In6BAs7 [R3m]; PET-MAD-S 1.6 (machine-learned potential); lowest Γ-point phonon frequency excluding acoustic modes (imaginary reported as negative) 25.85 cm-1
CaMgGe [F-43m, #216]; GGA-PBEsol; lowest Γ-point phonon frequency excluding acoustic modes (imaginary reported as negative) 207.0 cm-1; birefringence Δn (ne − no) 0.000